Simulation summary

A sheet of InGa3Se4 [P21/m] (3 layers) was studied in PBEsol+D3(BJ) (remark: doubtful), where its conduction band minimum below the vacuum level equals 4.09 eV.
The neutral antimony self-interstitial (Sb_{i}) in AlIn4As4Sb [Cm, #8] (30-site supercell) was studied in DFT-LDA (remark: doubtful), where its total spin moment ms of the cell equals 0.000 μB and its largest atomic spin magnetic moment equals 0.000 μB.
Within DFT-LDA, the (101) surface plane of TlGaTe2 (thallium gallium ditelluride) [I4/mcm, #140] (t_film = 5.3 Å) (remark: doubtful: it includes the strain energy of another functional's geometry) is found to have a γ_surf of 0.26 J m-2.
Within PBEsol+D3(BJ), lead incorporated on the gallium sublattice (PbGa) in a sheet of ordered Al0.5Ga0.5Te (doped with 20% lead) is found to have a total spin moment ms of the cell of 0.999 μB and a largest atomic spin magnetic moment of 0.201 μB.
Manganese incorporated on the vanadium sublattice (Mn_{V}) in VCrO3 [R3c, #161] (site fraction 1/8) was studied in r²SCAN+rVV10, where its D(E) averaged from about 0.4 eV below to about 0.4 eV above EF equals 0.244 states/eV per atom, its spin polarisation of the electronic states near the Fermi level equals -100 %, its total spin moment ms of the cell equals 6 μB and its largest atomic spin magnetic moment equals 3.694 μB.
Within DFT-LDA, half-Heusler MgPtSb [F-43m] is found to have a D(E) averaged from about 0.2 eV below to about 0.2 eV above EF of 0.425 states/eV per atom and a ⟨vF⟩ of 7.668 10⁵ m/s.
Nb3N5 (001) [Cmcm, #63] (t_film = 5.2 Å) was studied in PET-OMAD-S (machine-learned potential), where its γ_surf equals 1.77 J m-2.
The (100) surface of monoclinic InGaO3 [C2/m] (12.9 Å film) was studied in HSE06@PBE, where its ionisation energy equals 7.97 eV.
Within rVV10, a substitutional zinc impurity (ZnCo) in hcp cobalt metal [P6_3/mmc, #194] (doped with 6.25% zinc) is found to have a D(E) averaged from about 0.4 eV below to about 0.4 eV above EF of 1.030 states/eV per atom, a spin polarisation of the electronic states near the Fermi level of -45.97 %, a total spin moment ms of the cell of 22.53 μB and a largest atomic spin magnetic moment of 1.544 μB.
Within DFT (PBEsol), AlMoB MAB phase (001) (t_film = 6.2 Å) is found to have a mean nearest-neighbour (NN) spacing of 2.153 Å, a separation of the film's two opposite outermost atomic planes of 4.854 Å and a shortest interatomic distance of 1.758 Å.
PtCo2Fe (110) [Pmmm, #47] (t_film = 8.4 Å) was studied in EAM (force field), where its γ_surf equals 2.25 J m-2.
Zr substituting for Y in YSc2N3 [C2/m] (1 in 5) was studied in DFT (PBEsol), where its cell length a equals 5.621 Å, its b-axis lattice constant equals 9.702 Å, its unit cell dimension c equals 3.235 Å, its average of the 6 shortest interatomic distances from the doping site equals 2.247 Å and its relative change in volume per atom equals -1.691 %.
Magnesium incorporated on the gallium sublattice (MgGa) (site 2 of 2) in AlGaInAs3 [Cm, #8] (site fraction 1/6) was studied in DFT-LDA, where its cell length a equals 15.14 Å, its b-axis lattice constant equals 4.045 Å, its unit cell dimension c equals 9.757 Å, its average of the 4 shortest interatomic distances from the doping site equals 2.535 Å and its relative change in volume per atom equals 0.791 %.
Within DFT-LDA, MoTaCN (11-20) [P-6m2, #187] (t_film = 10.8 Å) is found to have a calculated electronic band gap of 0.00 eV.
Within revPBE, the (001) surface of TiRuGe [P4/nmm] (18.2 Å film) is found to have a vacuum work function of 3.44 eV.
Within RPBE, a neutral Fe vacancy in FeGa3 [P42/mnm] (32-atom cell, Ga-rich) (remark: doubtful: it includes the strain energy of another functional's geometry) is found to have an energy of formation of 1.04 eV.